r2SCAN+rVV10 gives an In11S16(113) slab (P-4m2, tetragonal) a surface energy σ of 0.51 J/m^2.
r2SCAN+rVV10 predicts that a Mo5Ta6Ti(111) slab (P4/mmm, tetragonal) has a surface energy σ of 3.10 J/m^2.